Computed values

Task: estimate the optB88-vdW//rev-vdW-DF2 result for the reaction N2H4* → 2 NH2* on Ru(0001) precovered with 1.3 PhEt per nm² (1.59 nm² cell, PhEt: ethylbenzene) (remark: the same calculation in rev-vdW-DF2 missed its lab check on clean surfaces' barriers; the clean surface's cell may differ in width).
Answer: energy of the transition state less that on the clean surface, both relative to the gas 0.36 eV

Task: estimate the optB88-vdW//rev-vdW-DF2 result for the reaction SiH4* → SiH3* + H* on Mo(110) precovered with 10.7 Si per nm² (1.12 nm² cell) (remark: the same calculation in rev-vdW-DF2 missed its lab check on clean surfaces' barriers; it binds differently on the clean surface; the clean surface's value is doubtful).
Answer: energy of the transition state less that on the clean surface, both relative to the gas 2.32 eV